Calculated properties

With GGA-PBEsol, we obtain for Ce-doped polar orthorhombic Hf<sub>0.5</sub>Zr<sub>0.5</sub>O<sub>2</sub> (Pca2₁) with Ce on 12.5% of cation sites ((001) layer biaxially strained by -2%, one Hf<sub>14</sub>Zr<sub>14</sub>Ce<sub>4</sub>O<sub>64</sub> quasirandom cell, no configurational averaging) (remark: not checked against measurements) a lattice constant a of 5.171 Å, a b-axis lattice parameter of 4.985 Å and a c lattice parameter of 5.191 Å.
Calculations on MoCl5 adsorbed on a full inhibitor layer of acetylacetone (enol) (bound by Hacac + NH2* → C5H7O2* + NH3; 3.4 per nm²), less one molecule per cell, on amorphous Si3N4 with 4.3 NH2 and 4.3 NH per nm² (1.16 nm² cell, gas at 10 Pa) with transition-state theory on optB88-vdW//r²SCAN+rVV10 (remark: not checked against measurements; one patch of a glass that a learned potential made; the slab has a lower form; with estimated vibrations) yield a log10 θ<sub>eq</sub> of the intact molecule at 400 °C, neglecting reactions of -3.4.
Calculations on attack by H<sub>3</sub>PO<sub>4</sub>(aq) on the SiON model cluster Si(OSiH<sub>3</sub>)(NH<sub>2</sub>)<sub>2</sub>-NHSiH<sub>3</sub> with rupture of the Si–N bond (1 M etchant, 3 more waters treated explicitly, associative channel, distinct from the lowest-lying path found) with ωB97M-V/C-PCM//B3LYP-D4 (remark: this method missed its lab check; rough, as a constrained structure stands in for a saddle; ωB97M-V's Si-N barriers are far below those from measured etch rates) yield an activation free energy at 25 °C (largest rise from the reactants or any earlier minimum) of 82.0 kJ mol⁻¹.
With PBEsol (partly with r²SCAN force constants) + T-matrix and Boltzmann transport, we obtain for interstitial H in zinc-blende GaP (F-43m) (charge -1, no free-carrier scattering, 1e20 defects/cm³) (remark: the same calculation in r2SCAN missed its lab check on dopants that give free carriers; the defect's scattering is probably a little low; may not be converged in the phonon mesh) a lattice thermal conductivity at room temperature with defect scattering from force-constant changes only (defect mass neglected) of 35.4 W m⁻¹ K⁻¹.